Task: estimate the LDA on r²SCAN+rVV10 geometries result for a substrate-free ZrO$_{2}$ film with a thickness of 6 cation layers, cut parallel to the (001) plane of the polar Pca21 crystal (polar axis c, 1×2 cell, 2 OH⁻ on the positive face and 2 H⁺ on the negative face, doped with 1 Ce for Zr per 53 Å² cell, dopants in the middle layers) (remark: not checked against measurements).
Answer: solution energy (taking up fluorite CeO2 and giving off monoclinic ZrO2) 0.294 eV per Ce